Calculated properties

| Crystal | Space group | Method | Volume [Å³ per atom] |
|---|---|---|---|
| Zn<sub>2</sub>(NH<sub>2</sub>)F<sub>3</sub> | Pmn2<sub>1</sub> | r2SCAN | 11.3 |
| CrSnAsO6 | P42nm | r²SCAN+U | 10.3 |